First-principles data

PBEsol on HSE06 geometries run on bixbyite In2O3 [Ia-3], Zr on In's site next to a vacancy of In, charge -1, spin 1/2, on the In site with 6 O at a mean 2.18 Å and the In site with 6 O at a mean 2.19 Å, about C1 symmetry, nucleus: In with 6 O at 2.12 to 2.22 Å, 2.16 Å from the atom with the most spin (remark: this charge is never the stable one; the isotropic part lacks core polarization) finished: ¹¹⁵In isotropic hyperfine constant = -126 MHz, axial component of the ¹¹⁵In hyperfine tensor, (A∥ − a_iso)/2 = -1.58 MHz